Q: What does r2SCAN+D3(BJ) give for Cs2NaAlF6 [Fm-3m]?
A: The formation energy is -3.46 eV/atom.